First-principles data

Compound  System  Functional  Remark  Transition level above valence band of amorphous In2O3 (+3/+1) [eV]  Transition level above valence band of amorphous In2O3 (+2/0) [eV]
Fe on In's site near the interface of amorphous HfO2 on amorphous In2O3  3.0 Å into the amorphous In2O3 from interface 1  HISS  one site in one model; the glass itself may hold the carrier; includes a wider rearrangement of the stack; involves a charge at which the stack's own anions bond to each other  2.02  2.02